Calculations on interstitial La in amorphous ZrSiO4 (charge state q = +2, lowest-energy site per supercell, averaged over supercells) with r²SCAN (remark: this method missed its lab check; a learned potential made the glass; charge or spin leaves the guest in some cells) yield a distance from La to its nearest atom of 2.41 Å.